Calculated properties

Task: estimate the PBEsol result for tetragonal Pb<sub>2</sub>HfSnO<sub>6</sub> (space group I4mm, #107) (at 6 GPa).
Answer: relative change in volume ΔV/V<sub>0</sub> -3.567 %

Q: What does r2SCAN+rVV10 give for Al3NSb2 (space group P3m1) (-1.2% biaxial strain in the (0001) plane) (remark: doubtful: it includes the strain energy of another functional's geometry)?
A: The strain-induced change in total energy is 0.084 meV atom⁻¹.

Task: estimate the PET-OMAD-S+D3(BJ) (machine-learned potential) result for In2Al5PAs6 (space group Cm) (+1.8% shear strain between [100] and [010]).
Answer: strain-induced change in total energy 0.582 meV atom⁻¹ and shear stress 0.449 GPa

Task: estimate the PBE result for monoclinic Co<sub>3</sub>Ni<sub>2</sub>Si<sub>10</sub> (space group C2/m, #12) (-1.2% biaxial strain in the (001) plane).
Answer: average DOS within approximately ±0.4 eV of the Fermi level 0.220 states/eV per atom, strain-induced change in total energy 2.943 meV atom⁻¹ and direction-averaged in-plane stress σ<sub>ip</sub> (positive for tension) -3.134 GPa

Q: What does PET-MAD-S 1.6 (machine-learned potential) give for rhombohedral SrZrN<sub>2</sub> (space group R-3m, #166) (-2.4% biaxial strain in the (0001) plane, other dimensions held)?
A: The min. optical phonon freq. at Γ (imag. as negative) is 122.8 1/cm.

Task: estimate the PBEsol result for rhombohedral Pb<sub>2</sub>STe (space group R-3m, #166) (-0.5% biaxial strain in the (11-20) plane).
Answer: strain-induced change in total energy 0.451 meV atom⁻¹ and direction-averaged in-plane stress σ<sub>ip</sub> (positive for tension) -0.484 GPa

Q: What does r2SCAN give for tetragonal Ba<sub>3</sub>Sn<sub>2</sub>TiO<sub>9</sub> (space group P4/mmm, #123)?
A: The average electron effective mass is 0.27 m_0.

Q: What does PBEsol give for KAlZr2O6 (space group P4/mmm)?
A: The density is 4.293 g/cm³, the nearest-neighbor distance averaged over all atoms is 2.164 Å, the cell parameter a is 4.056 Å, the cell parameter along the c axis is 8.102 Å and the average nearest-neighbor distance at the 12-coordinate Al site is 2.667 Å.

Task: estimate the PBEsol result for a sheet of TiSn2S6.
Answer: calculated band gap 0.5 eV

Q: What does PBEsol give for Fe14CoNi (space group Cmmm) (+2% biaxial strain in the (001) plane, other dimensions held)?
A: The total magnetic moment per atom is 2.3 Bohr magnetons per atom.

Q: What does r2SCAN+rVV10 give for hexagonal Ni<sub>3</sub>GaBi (space group P-6m2, #187)?
A: The average DOS within approximately ±0.2 eV of the Fermi level is 0.587 states/eV per atom.

Task: estimate the MACE-MPA-0 (machine-learned potential) result for hexagonal TaGe (space group P6<sub>3</sub>/mmc, #194).
Answer: average volume per atom 22 A^3/atom

Q: What does PBE give for ilmenite-type lithium metaarsenate?
A: The average electron effective mass is 0.54 m_0.

Q: What does TPSS give for β′-MgAg (+3% biaxial strain in the (001) plane)?
A: The average DOS within approximately ±0.2 eV of the Fermi level is 0.288 states/eV per atom, the Fermi velocity averaged over the Fermi surface is 12.54 10⁵ m/s, the strain-induced change in total energy is 7.660 meV atom⁻¹ and the direction-averaged in-plane stress σ<sub>ip</sub> (positive for tension) is 2.659 GPa.

Q: What does LDA give for cubic Ru<sub>3</sub>Ge (space group Pm-3m, #221)?
A: The B<sub>0</sub> is 295 GPa.

Q: What does r2SCAN give for orthorhombic HfV<sub>3</sub>Si<sub>4</sub> (space group Pmm2, #25)?
A: The average DOS within approximately ±0.2 eV of the Fermi level is 0.537 states/eV per atom.

Q: What does PW91 give for alpha-quartz silicon dioxide?
A: The calculated band gap is 5.8 eV.
Experiment gives it a band gap of 9.0 eV (quartz, approximate).

Q: What does PBEsol give for rhombohedral V<sub>2</sub>WHf<sub>2</sub>C<sub>5</sub> (space group R-3m, #166)?
A: The formation energy is -0.6 eV per atom.

Task: estimate the HSE06 result for orthorhombic GaAlAsSb (space group Pmm2, #25) (on the lattice of GaAlPSb).
Answer: calculated band gap 1.0 eV

Q: What does PBE give for SnSi2Ge3 (space group P3m1) (remark: doubtful: it includes the strain energy of another functional's geometry)?
A: The formation energy is 0.1 eV per atom.

Task: estimate the PBE result for tetragonal ScGaN<sub>2</sub> (space group P4/mmm, #123) (on the lattice of ScAlN2).
Answer: elastic stiffness constant C<sub>44</sub> 160.7 GPa

Q: What does PBEsol give for orthorhombic Al<sub>4</sub>PAs<sub>3</sub> (space group Pmm2, #25)?
A: The average volume per atom is 22 A^3/atom.

Task: estimate the mBJ result for trigonal Sn<sub>4</sub>GeSiO<sub>8</sub> (space group P3m1, #156) (remark: doubtful).
Answer: reciprocal of the direction-averaged inverse hole effective mass 1.151 m_0

Task: estimate the MACE-MPA-0 (machine-learned potential) result for Li2PbNAs (space group P4/mmm) (+0.5% biaxial strain in the (001) plane) (remark: without LO-TO splitting).
Answer: highest optical phonon frequency at Γ 479 1/cm